Simulation summary

AlGaIn₂N₄ (space group #44), -1% biaxial strain in the (001) plane | r2SCAN | m_e*: 0.15 m₀
C₈H₁₂O₄ (space group #2) | BEEF-vdW (remark: doubtful) | m_e*: 4.80 m₀
Sn₂H₂Cl₄ (space group #14), at 2 GPa | HSE06 | m_e*: 1.16 m₀
BaCaNH (space group P63mc), +2.4% uniaxial strain along [0001], other dimensions held | HSE06 (remark: doubtful: two programs disagree under PBEsol) | m_e*: 2.49 m₀
BaZrTi2O7 (space group C2) | optB86b-vdW | m_e*: 2.08 m₀
Sc₂LuLa₃O₉ (space group #156) | SCAN | m_e*: 1.76 m₀
Tl₂HCl (space group #123) | PBEsol (remark: doubtful: the gap is so narrow that the bands may be inverted) | m_e*: 0.35 m₀
CoCsS₂ (space group #160) | r2SCAN+rVV10 (remark: doubtful) | m_e*: 0.58 m₀